DFT results

RbKZnO2 [I4mm]
functional: AK13
average ε∞: 2.514
orientationally averaged refractive index in the long-wavelength limit: 1.586
refractive index difference ne − no: 0.114

HfTe2 [P63mc]
functional: r²SCAN+rVV10
lowest optical phonon frequency at Γ (imaginary shown as negative): 16.28 cm^-1

SrBi2Al2O7 [R32]
functional: DFT (PBEsol)
conduction-band effective mass: 0.87 m_0

ordered Sn0.4375Si0.5625 [R3m]
functional: PET-OMAD-S (machine-learned potential)
Voigt–Reuss–Hill shear modulus: 24.22 GPa
isotropic Young's modulus in the Voigt–Reuss–Hill (VRH) scheme: 63.95 GPa
elastic modulus C11: 92.97 GPa
elastic modulus C12: 40.70 GPa
elastic modulus C13: 38.56 GPa
elastic modulus C33: 112.9 GPa

K2PdCl3Br [Amm2]
functional: DFT (PBEsol)
maximum zone-centre phonon frequency ω_max of the modelled cell: 333.6 cm^-1

Sb3AlN3P [P3m1]
functional: r²SCAN+SOC
computed band gap Eg: 0.00 eV

NbW2Mo [Fm-3m]
functional: rev-vdW-DF2
elastic modulus C44: 104.0 GPa
ν (Hill average): 0.310
longitudinal sound speed in the polycrystalline material: 5.509 km/s
vt (polycrystal): 2.893 km/s
Debye temperature (elastic): 380.7 K

Na2Cd2SSe2 [C2/m]
functional: optB88-vdW
computed band gap Eg: 1.21 eV